Q: What does r2SCAN+rVV10 give for CsCl-type PbTe?
A: The share of sunlight that a flat surface absorbs is 47 %, the plasmonic quality −ε1/ε2 at 532 nm is 0.00, the reflectance at 532 nm is 62 %, the transmittance of daylight through a film 10 nm thick is 10 %, the contrast of the reflectance between polarisations at 532 nm is 0 points and the ratio of the second-greatest to the greatest of the three principal plasma energies is 1.